We ran transition-state theory on ωB97M-V//r2SCAN+rVV10 on the reaction ethanedithiol → C2H5S2* + H* (by S-H scission, opening one of the surface's Si-O bonds; ethanedithiol = 1,2-ethanedithiol) on methylated amorphous SiO2 (a model of SiOCH), with 2.8 Si-CH3 and 1.4 OH per nm² (1.45 nm² cell, gas at 10 Pa) (remark: r2SCAN+rVV10 missed its lab check on sticking probabilities; one patch of a glass that a learned potential made; the product can fall back, so it assumes a further step that takes 1 s; the slab may have a lower form) and found that its log10 of the net rate per site in s⁻¹, ignoring competing reactions (150 °C) is -10.7, its log10 of the net rate per site in s⁻¹, ignoring competing reactions (250 °C) is -11.1, its log10 of the net rate per site in s⁻¹, ignoring competing reactions (350 °C) is -11.5 and its log10 of the net rate per site in s⁻¹, ignoring competing reactions (450 °C) is -11.7.